Simulation summary

DD-PBE0 on HSE06 geometries run on diamond cubic Si (Fd-3m), As on Si's site next to interstitial F, charge +1, spin 1/2, about Cs symmetry, nucleus: Si with 1 F at 1.84 Å, 2 Si at 2.32 Å and 1 As at 2.40 Å, with the most spin (remark: this charge is never the stable one; probably depends on the cell's size; the isotropic part lacks core polarization) finished: ²⁹Si isotropic hf coupling (A_xx + A_yy + A_zz)/3 = -142 MHz, anisotropic part b of the silicon-29 hyperfine interaction (where A∥ = a + 2b) = -21.8 MHz
r2SCAN on HSE06 geometries run on beta-Si₃N₄, N vacancy neighboring a substitutional C impurity at the N site (V_N–C_N), charge -1, spin 1/2, on the N site with 3 Si at a mean 1.73 Å and the N site with 3 Si at a mean 1.74 Å, about Cs symmetry, nucleus: Si with 2 N at 1.77 Å and 1 C at 1.78 Å, 3.0 Å from the atom with the most spin (remark: the isotropic part lacks core polarization) finished: ²⁹Si isotropic hf coupling (A_xx + A_yy + A_zz)/3 = -267 MHz, anisotropic part b of the silicon-29 hyperfine interaction (where A∥ = a + 2b) = -14.2 MHz